At the DFT (PBEsol) level, the band of the Si-O stretch of OH bonded to Hf and Si (one mode per cell) at the reacting site after the step O-HfCl3* + glycol → O-HfCl2(OCH2CH2OH)* + HCl (earlier: HfCl4 binds at O-H and loses Cl as HCl) on OH-terminated α-cristobalite SiO2(101) with 4.9 single Si-OH groups per nm² (1.6 nm² supercell) (remark: such values missed their lab check in r2SCAN+rVV10; another conformer than in r2SCAN+rVV10; the product may have lower forms) shows a wave number (harmonic) of 804 cm-1.